{"compound": "fourth intermediate in the aqueous oxidation of the Cd-Se bond of Cd(OH)(H2O)2-SeH (a cluster model of CdSe) by Br2", "system": "3 further explicit waters, etchant at 1 mol/L, multistep oxidation; at this point: with the bond whole and a new group other than water on the metal after the oxidant has split", "method": "ωB97M-V/SMD//B3LYP-D4", "Cd–Se(leaving group) Wiberg bond index": 0.09, "IAO charge on the central Cd atom [e]": 1.50, "leaving-selenium IAO charge [e]": 0.10, "bond order (Wiberg) of the new Cd–Br linkage": 0.25}